DFT results

polar Pca2₁ HfO₂ containing La on 6.25% of cation sites together with compensating O-site vacancies on 1.56% of O sites, epitaxially strained to the (111) plane of the polar phase at 0% biaxial strain, in its own lowest-energy orientation, single Hf₃₀La₂O₆₃ SQS | r²SCAN+rVV10 | mean Bader charge of La: 2.14 e | mean Bader charge of Hf: 2.73 e | mean Bader charge of O: -1.37 e
polar Pca2₁ ZrO₂ containing La on 6.25% of cation sites together with compensating O-site vacancies on 1.56% of O sites, epitaxially strained to the (001) plane of the polar phase at +2% biaxial strain, in its own lowest-energy orientation, single Zr₃₀La₂O₆₃ SQS | r²SCAN+rVV10 | mean Bader charge of La: 2.15 e | mean Bader charge of Zr: 2.68 e | mean Bader charge of O: -1.35 e
antipolar orthorhombic (Pbca) Hf0.25Zr0.75O2 with La on 12.5% of the cation sites and compensating vacancies on 3.12% of the O sites, stress-free, one quasi-random Zr21Hf7La4O62 cell | r²SCAN+rVV10 | mean Bader charge of La: 2.15 e | mean Bader charge of Zr: 2.67 e | mean Bader charge of Hf: 2.72 e | mean Bader charge of O: -1.35 e